Calculated properties

## In4Ga3Sb7 [R3], Te substituting for Sb (site 2 of 3), 1 in 14
DFT-r2SCAN results
lattice parameter a: 11.94 angstrom
length of lattice vector c: 11.16 angstrom
average distance from the dopant site to its 4 nearest neighbors: 2.873 angstrom
relative variation of the volume per atom: 1.793 %

## Co5Ge3 [P63/mcm]
DFT-r2SCAN results
lattice parameter a: 6.866 angstrom
length of lattice vector c: 4.762 angstrom
density ρ: 8.755 g/cm3
average nearest-neighbor distance ⟨d_NN⟩: 2.340 angstrom
smallest interatomic separation: 2.327 angstrom

## Al2In4P5As [Pmm2], Pb_Al defect (site 1 of 2), 1 out of 4
DFT-r2SCAN results
lattice parameter a: 4.158 angstrom
b-axis lattice constant: 4.137 angstrom
length of lattice vector c: 17.52 angstrom
average distance from the dopant site to its 4 nearest neighbors: 2.725 angstrom
relative variation of the volume per atom: 3.566 %

## Ga2In2STe3 [R3m]
DFT-PBEsol results
lattice parameter a: 4.142 angstrom
length of lattice vector c: 40.40 angstrom
density ρ: 6.505 g/cm3
average nearest-neighbor distance ⟨d_NN⟩: 2.877 angstrom
smallest interatomic separation: 2.749 angstrom

## WCoPb2O6 [C2/m], Ga_Co defect, 1 out of 4
DFT-r2SCAN results
remark: not the ground state
lattice parameter a: 9.741 angstrom
b-axis lattice constant: 5.612 angstrom
length of lattice vector c: 5.664 angstrom
average distance from the dopant site to its 6 nearest neighbors: 2.008 angstrom
relative variation of the volume per atom: -0.399 %

## benitoite-type BaSi4O9, Cd_Si defect (6-fold site), 1 out of 8
DFT-HSE06 results
lattice parameter a: 6.638 angstrom
length of lattice vector c: 9.825 angstrom
average distance from the dopant site to its 6 nearest neighbors: 2.146 angstrom
relative variation of the volume per atom: 8.994 %

## trirutile VTa2O6, Cu_Ta defect, 1 out of 8
DFT-r2SCAN results
remark: not the ground state
lattice parameter a: 4.709 angstrom
length of lattice vector c: 9.147 angstrom
average distance from the dopant site to its 6 nearest neighbors: 2.136 angstrom
relative variation of the volume per atom: -2.240 %

## AlBNP [R3m], Cd_Al defect, 1 out of 13
r2SCAN+D3(BJ) results
lattice parameter a: 3.161 angstrom
length of lattice vector c: 15.98 angstrom
average distance from the dopant site to its 3 nearest neighbors: 2.198 angstrom
relative variation of the volume per atom: 1.418 %

## ordered In0.5Ga0.5Se [Pmm2], Cd_Ga defect (site 2 of 2), 1 out of 8
r2SCAN+D3(BJ) results
lattice parameter a: 3.925 angstrom
b-axis lattice constant: 16.23 angstrom
length of lattice vector c: 6.827 angstrom
average distance from the dopant site to its 4 nearest neighbors: 2.629 angstrom
relative variation of the volume per atom: -0.096 %

## PdRhAg [P2/m]
DFT-r2SCAN results
lattice parameter a: 4.795 angstrom
b-axis lattice constant: 2.761 angstrom
length of lattice vector c: 6.896 angstrom
density ρ: 11.54 g/cm3
average nearest-neighbor distance ⟨d_NN⟩: 2.684 angstrom
average distance between Pd and its 12 nearest neighbours: 2.767 angstrom

## Ga2InP2As [Pmm2]
DFT-r2SCAN results
lattice parameter a: 3.998 angstrom
b-axis lattice constant: 4.006 angstrom
length of lattice vector c: 17.09 angstrom

## Cu3BaO4 [Cmmm], Lu_Ba defect, 1 out of 4
DFT-r2SCAN results
lattice parameter a: 5.464 angstrom
b-axis lattice constant: 10.95 angstrom
length of lattice vector c: 3.710 angstrom
average distance from the dopant site to its 8 nearest neighbors: 2.433 angstrom
relative variation of the volume per atom: -7.125 %

## Nb5Ti5Si6 [Cm]
DFT-r2SCAN results
lattice parameter a: 7.396 angstrom
b-axis lattice constant: 13.19 angstrom
length of lattice vector c: 5.100 angstrom

## Mg2Zn3Al [R-3m], Hg substituting for Zn, 1 in 12
DFT-r2SCAN results
lattice parameter a: 5.250 angstrom
length of lattice vector c: 12.74 angstrom
average distance from the dopant site to its 6 nearest neighbors: 2.745 angstrom
relative variation of the volume per atom: 2.359 %

## Cs2MgSnS4 [I-42m]
DFT-r2SCAN results
lattice parameter a: 8.411 angstrom
length of lattice vector c: 6.838 angstrom
density ρ: 3.687 g/cm3
average nearest-neighbor distance ⟨d_NN⟩: 2.685 angstrom
average distance between Cs and its 10 nearest neighbours: 3.588 angstrom

## ordered Sb2S0.5Te2.5 [C2/m]
HSE06+D3 results
lattice parameter a: 20.47 angstrom
b-axis lattice constant: 4.191 angstrom
length of lattice vector c: 7.242 angstrom
density ρ: 6.230 g/cm3
average nearest-neighbor distance ⟨d_NN⟩: 2.955 angstrom
conventional-cell β: 96.83 degrees

## Tl9SmTe6 [I4/m], Sb_Te defect (10-fold site), doped with 16.7% antimony
DFT-PBEsol results
lattice parameter a: 8.620 angstrom
length of lattice vector c: 13.22 angstrom
average distance from the dopant site to its 10 nearest neighbors: 3.436 angstrom
relative variation of the volume per atom: -1.808 %

## Y2Pt9Sb [P4/mmm], Lu substituting for Y, 1 in 4
DFT-r2SCAN results
lattice parameter a: 4.074 angstrom
length of lattice vector c: 12.21 angstrom
average distance from the dopant site to its 12 nearest neighbors: 2.879 angstrom
relative variation of the volume per atom: -0.536 %

## CaRh2GeP [I4mm]
DFT-r2SCAN results
lattice parameter a: 4.056 angstrom
length of lattice vector c: 10.18 angstrom

## portlandite CaH2O2
r2SCAN+D3(BJ) results
lattice parameter a: 3.567 angstrom
length of lattice vector c: 4.766 angstrom
experiment: a = 3.6, c = 4.9 Å (CdI2 type)

## Cs4AuHCl2 [P2/m], S substituting for Cl (site 1 of 2), 1 in 8
DFT-r2SCAN results
lattice parameter a: 8.589 angstrom
b-axis lattice constant: 4.942 angstrom
length of lattice vector c: 8.521 angstrom
average distance from the dopant site to its 6 nearest neighbors: 3.595 angstrom
relative variation of the volume per atom: 0.356 %

## TiNbCo4Ag2 [P-4m2]
DFT-r2SCAN results
remark: doubtful
lattice parameter a: 3.708 angstrom
length of lattice vector c: 7.837 angstrom

## Ni2AgIn3 [Cmmm]
DFT-r2SCAN results
lattice parameter a: 5.587 angstrom
b-axis lattice constant: 9.129 angstrom
length of lattice vector c: 4.407 angstrom

## Ag2TeI6 [P-31m]
HSE06+D3 results
lattice parameter a: 7.436 angstrom
length of lattice vector c: 7.064 angstrom
density ρ: 5.423 g/cm3
average nearest-neighbor distance ⟨d_NN⟩: 2.966 angstrom
average layer-to-layer distance: 7.064 angstrom